DFT results

Within r²SCAN+rVV10 with HSE06 band edges, C2/c YNbO4(010) on Cmc21 Zn2PN3(100) is found to have a valence offset (film less substrate) of -1.47 eV and a conduction offset (film less substrate) of -0.50 eV.
monoclinic MnPS$_{3}$(001) on a hexagonal Si$_{3}$N$_{4}$(10$\bar{1}$0) substrate was studied in r²SCAN+rVV10 with HSE06 band edges, where its valence offset (film less substrate) equals -0.31 eV and its conduction offset (film less substrate) equals -3.11 eV.
kesterite-type Cu$_{2}$ZnGeTe$_{4}$(001) on a skutterudite IrAs$_{3}$(100) substrate was studied in r²SCAN+rVV10 with HSE06 band edges, where its valence offset (film less substrate) equals -0.61 eV and its conduction offset (film less substrate) equals -0.95 eV.
cubic PtP$_{2}$(100) on an orthorhombic Sr$_{3}$Sn$_{2}$O$_{7}$(100) substrate was studied in r²SCAN+rVV10 with HSE06 band edges, where its valence offset (film less substrate) equals 3.74 eV and its conduction offset (film less substrate) equals 1.37 eV.
Within r²SCAN+rVV10 with HSE06 band edges, CaFe2O4-type SrY$_{2}$O$_{4}$(001) on a trigonal ThCu$_{2}$P$_{2}$(0001) substrate is found to have a valence offset (film less substrate) of -2.22 eV and a conduction offset (film less substrate) of 2.73 eV.
Within r²SCAN+rVV10 with HSE06 band edges, rhombohedral CuGaO$_{2}$(01$\bar{1}$2) on a half-Heusler TaRuSb(110) substrate is found to have a valence offset (film less substrate) of -1.29 eV and a conduction offset (film less substrate) of -0.10 eV.
Within r²SCAN+rVV10 with HSE06 band edges, tetragonal AgAlS$_{2}$(110) on a cubic ZnS(110) substrate (remark: this method missed its lab check) is found to have a valence offset (film less substrate) of 0.25 eV and a conduction offset (film less substrate) of 0.04 eV.
Within r²SCAN+rVV10 with HSE06 band edges, Ia-3 Gd2O3(110) on I4mm BaSrTi2O6(100) [perovskite (110)] (remark: 4f levels left out) is found to have a valence offset (film less substrate) of 0.02 eV and a conduction offset (film less substrate) of 2.11 eV.